SnO2 (110) [P42/mnm] deposited on SrTiO3 (110) [Pm-3m]; r2SCAN+rVV10 with HSE06 band edges; VBO (SnO2 − SrTiO3): -0.966 eV; CBO (SnO2 − SrTiO3): -1.45 eV [experiment: the interface of SnO2 with SrTiO3: valence band offset = 0.85 eV (SrTiO3's edge is the higher)]
LiF (100) [Fm-3m] deposited on PrOI (001) [P4/nmm]; r2SCAN+rVV10 with HSE06 band edges (remark: 4f levels left out); VBO (LiF − PrOI): -2.62 eV; CBO (LiF − PrOI): 4.91 eV
BaHCl (001) [P4/nmm] deposited on In4Te3 (010) [Pnnm]; r2SCAN+rVV10 with HSE06 band edges; VBO (BaHCl − In4Te3): -1.79 eV; CBO (BaHCl − In4Te3): 2.18 eV
CaPtF6 (10-11) [R-3] deposited on ZnP2 (001) [P43212]; r2SCAN+rVV10 with HSE06 band edges; VBO (CaPtF6 − ZnP2): -2.46 eV; CBO (CaPtF6 − ZnP2): 0.0658 eV
LiCl (100) [Fm-3m] deposited on Na4OI2 (001) [I4/mmm]; r2SCAN+rVV10 with HSE06 band edges; VBO (LiCl − Na4OI2): -2.71 eV; CBO (LiCl − Na4OI2): 1.46 eV
Pnma NaMgF3(010) on I4/mcm Ba3SiO5(110); r2SCAN+rVV10 with HSE06 band edges; VBO (NaMgF3 − Ba3SiO5): -4.49 eV; CBO (NaMgF3 − Ba3SiO5): 0.175 eV
Fm-3m Li2Se(111) on I4/mcm KInTe2(110), fit 2; r2SCAN+rVV10 with HSE06 band edges; VBO (Li2Se − KInTe2): -0.816 eV; CBO (Li2Se − KInTe2): 1.25 eV
BiTaO4 (010) [Pnna] deposited on LaFeO3 (110) [Pnma]; r2SCAN+rVV10 with HSE06 band edges; VBO (BiTaO4 − LaFeO3): -0.103 eV; CBO (BiTaO4 − LaFeO3): 0.452 eV
CdF2 (111) [Fm-3m] deposited on GaP (111)B [F-43m], coincidence cell 2; r2SCAN+rVV10 with HSE06 band edges; VBO (CdF2 − GaP): -4.77 eV; CBO (CdF2 − GaP): -1.76 eV
WO3 (001) [P4/nmm] deposited on LaAlO3 (100) [Pm-3m]; r2SCAN+rVV10 with HSE06 band edges; VBO (WO3 − LaAlO3): -0.596 eV; CBO (WO3 − LaAlO3): -3.80 eV
V2O5 (001) [P21/m] deposited on MoTe2 (0001) [P63/mmc]; r2SCAN+rVV10 with HSE06 band edges; VBO (V2O5 − MoTe2): -2.23 eV; CBO (V2O5 − MoTe2): -0.608 eV
Pm-3m KZnF3(110) on Pnma Sb2Se3(100); r2SCAN+rVV10 with HSE06 band edges; VBO (KZnF3 − Sb2Se3): -3.04 eV; CBO (KZnF3 − Sb2Se3): 2.00 eV
P21/c HfO2(111) on P21/c TaON(111), fit 3; r2SCAN+rVV10 with HSE06 band edges; VBO (HfO2 − TaON): -1.10 eV; CBO (HfO2 − TaON): 1.49 eV
SrF2 (110) [Fm-3m] deposited on La2O3 (110) [Ia-3]; r2SCAN+rVV10 with HSE06 band edges; VBO (SrF2 − La2O3): -3.32 eV; CBO (SrF2 − La2O3): 0.845 eV
AlSb (111)B [F-43m] deposited on B (10-11) [R-3m]; r2SCAN+rVV10 with HSE06 band edges; VBO (AlSb − B): 0.0200 eV; CBO (AlSb − B): -0.479 eV
BiNbO4 (100) [Pnna] deposited on SnNb2O6 (100) [C2/c], coincidence cell 2; r2SCAN+rVV10 with HSE06 band edges; VBO (BiNbO4 − SnNb2O6): -1.76 eV; CBO (BiNbO4 − SnNb2O6): -0.102 eV
InP (111)A [F-43m] deposited on Bi2Se3 (0001) [R-3m], coincidence cell 2; r2SCAN+rVV10 with HSE06 band edges; VBO (InP − Bi2Se3): 0.881 eV; CBO (InP − Bi2Se3): 2.04 eV
HfO2 (111) [Fm-3m] deposited on Rb2PtCl6 (111) [Fm-3m]; r2SCAN+rVV10 with HSE06 band edges; VBO (HfO2 − Rb2PtCl6): 0.0146 eV; CBO (HfO2 − Rb2PtCl6): 2.43 eV
F-43m ZnTe(110) on Pnma SrGd2O4(100), fit 2; r2SCAN+rVV10 with HSE06 band edges (remark: 4f levels left out); VBO (ZnTe − SrGd2O4): 0.896 eV; CBO (ZnTe − SrGd2O4): -2.16 eV
Fm-3m CsF(110) on Cmce Ba2PdF6(100), fit 2; r2SCAN+rVV10 with HSE06 band edges; VBO (CsF − Ba2PdF6): -1.02 eV; CBO (CsF − Ba2PdF6): 2.30 eV
SrTiO3 (100) [Pm-3m] deposited on BaO (100) [Fm-3m]; r2SCAN+rVV10 with HSE06 band edges; VBO (SrTiO3 − BaO): -0.156 eV; CBO (SrTiO3 − BaO): -0.0468 eV
P42/mnm ZnF2(100) on F-43m GaAs(110); r2SCAN+rVV10 with HSE06 band edges; VBO (ZnF2 − GaAs): -4.85 eV; CBO (ZnF2 − GaAs): 0.00100 eV
I41/a BaWO4(001) on I41/a BaMoO4(001); r2SCAN+rVV10 with HSE06 band edges; VBO (BaWO4 − BaMoO4): -0.0297 eV; CBO (BaWO4 − BaMoO4): 0.662 eV
ZnF2 (101) [P42/mnm] deposited on NiWO4 (120) [P2/c], coincidence cell 2; r2SCAN+rVV10 with HSE06 band edges; VBO (ZnF2 − NiWO4): -2.53 eV; CBO (ZnF2 − NiWO4): -0.265 eV
P4mm PbTiO3(100) on P-4m2 InGaAs2(100) [zincblende (110)]; r2SCAN+rVV10 with HSE06 band edges; VBO (PbTiO3 − InGaAs2): -1.45 eV; CBO (PbTiO3 − InGaAs2): 0.843 eV
Li2S (110) [Fm-3m] deposited on CuInS2 (101) [I-42d], coincidence cell 2; r2SCAN+rVV10 with HSE06 band edges; VBO (Li2S − CuInS2): -1.24 eV; CBO (Li2S − CuInS2): 1.90 eV
NaCl (110) [Fm-3m] deposited on Sc2Se3 (001) [Fddd]; r2SCAN+rVV10 with HSE06 band edges; VBO (NaCl − Sc2Se3): -3.62 eV; CBO (NaCl − Sc2Se3): 1.82 eV
PbTe (100) [Fm-3m] deposited on RuSi (100) [P213]; r2SCAN+rVV10 with HSE06 band edges; VBO (PbTe − RuSi): 0.0155 eV; CBO (PbTe − RuSi): -0.296 eV
GaAs (110) [F-43m] deposited on SrMg2N2 (0001) [P-3m1]; r2SCAN+rVV10 with HSE06 band edges; VBO (GaAs − SrMg2N2): -0.144 eV; CBO (GaAs − SrMg2N2): -1.78 eV
MgCl2 (0001) [P-3m1] deposited on Y3TaO7 (110) [C2221]; r2SCAN+rVV10 with HSE06 band edges; VBO (MgCl2 − Y3TaO7): -0.591 eV; CBO (MgCl2 − Y3TaO7): 1.34 eV
F-43m AlP(110) on C2221 Y3TaO7(100); r2SCAN+rVV10 with HSE06 band edges; VBO (AlP − Y3TaO7): 2.00 eV; CBO (AlP − Y3TaO7): -0.797 eV
LiF (100) [Fm-3m] deposited on AlO2H (100) [Pnma]; r2SCAN+rVV10 with HSE06 band edges; VBO (LiF − AlO2H): -1.25 eV; CBO (LiF − AlO2H): 2.75 eV